Within r2SCAN, CeThN₃H [P3m1] is found to have a NN N–H separation of 1.02 Å, a NN Ce–N separation of 2.18 Å and a NN Th–N separation of 2.40 Å. Within r2SCAN, La₅Si₂BO₁₃ [Pm] is found to have a NN B–O separation of 1.48 Å, a NN Si–O separation of 1.61 Å and a NN La–O separation of 2.29 Å. Within r2SCAN, MgNi₂Ga₃ [Cmcm] is found to have a NN Ni–Ga separation of 2.40 Å and a NN Mg–Ni separation of 2.72 Å. Pt₄Cu₂Ga [P1] was studied in r2SCAN, where its NN Pt–Cu separation equals 2.57 Å, its nearest-neighbour spacing d(Cu–Cu) equals 2.59 Å and its NN Pt–Ga separation equals 2.59 Å. NiCoTe6 [R-3] was studied in r2SCAN, where its NN Co–Te separation equals 2.55 Å and its NN Ni–Te separation equals 2.60 Å. Ba₈Pt₃S [R-3m] was studied in r2SCAN+rVV10, where its NN Ba–Pt separation equals 3.11 Å and its NN Ba–S separation equals 3.15 Å. SrMgRh [I4/mmm] was studied in r2SCAN, where its NN Mg–Rh separation equals 2.67 Å and its NN Sr–Rh separation equals 3.22 Å. Within r2SCAN+rVV10, C₄H₁₄Br₂N₂O [C2/c] is found to have a NN H–O separation of 0.97 Å, a NN H–N separation of 1.03 Å, a NN C–H separation of 1.09 Å and a NN H–Br separation of 2.26 Å.